First-principles data

With r²SCAN, we obtain for Y4W2Ge3C3 (C2/c) a DOS at EF of 0.37 per eV per atom.

With r²SCAN, we obtain for scandium gallium telluride (Sc5Ga2Te) (I4/mcm) a DOS at EF of 0.72 per eV per atom.